DFT results

## SmSbTe [I4/mmm, No. 139]
r2SCAN results
ΔEf: -1.32 eV atom⁻¹

## Nd3Mg13 [R3m, No. 160]
PBE results
ΔEf: -0.04 eV atom⁻¹

## Ba2Mn3CoAs4 [C2/c]
r2SCAN results
ΔEf: -0.86 eV atom⁻¹

## ilmenite NaNbO3
r2SCAN results
ΔEf: -2.74 eV atom⁻¹
experimental value: NaNbO3 (orthorhombic, Pbcm): formation enthalpy -1287 kJ/mol (298 K)